## reaction Ru(EtCp)(dmpd)* → Ru(dmpd)* + (EtCp)* on Ru(10-15) precovered with 11.8 H per nm², 1.69 nm² cell, dmpd: 2,4-dimethylpentadienyl
optB88-vdW//rev-vdW-DF2 results
remark: the same calculation in rev-vdW-DF2 missed its lab check on clean surfaces' barriers; the barrier may be far too high, as the path may not begin at the reactant's lowest pose; DFT didn't follow the whole path; the clean surface's value is doubtful
coverage-induced shift of the transition-state energy from its clean-surface value, both relative to the gas phase: 3.07 eV

## the reaction Ir(MeCp)(cod)* → Ir(cyclo[C(CH2)CHCHCHCH])(cod)* + H* on Ir(111) precovered with 7.4 O per nm², 1.61 nm² cell, cod: 1,5-cyclooctadiene
rev-vdW-DF2 results
remark: this method missed its lab check on clean surfaces' barriers; it binds differently on the clean surface
coverage-induced shift of the transition-state energy from its clean-surface value, both relative to the gas phase: 0.45 eV

## elementary step CH<sub>3</sub>CH<sub>2</sub>I* → C<sub>2</sub>H<sub>5</sub>* + I* on Mo(110) precovered with 2.3 cyclopentadienyl groups per nm², 1.75 nm² cell
r2SCAN+rVV10//rev-vdW-DF2 results
remark: the same calculation in rev-vdW-DF2 missed its lab check on clean surfaces' barriers; the clean surface's cell may differ in width
coverage-induced shift of the transition-state energy from its clean-surface value, both relative to the gas phase: 0.16 eV

## the reaction Rh(CH2CHCH2)3* → Rh(CH2CHCH2)2(CH2CHCH)* + H* on Rh(211) precovered with 7.3 CO per nm², 1.78 nm² cell
rev-vdW-DF2 results
remark: this method missed its lab check on clean surfaces' barriers; the barrier may be too high, as the path starts above the reactants' lowest state; it binds differently on the clean surface
coverage-induced shift of the transition-state energy from its clean-surface value, both relative to the gas phase: 2.13 eV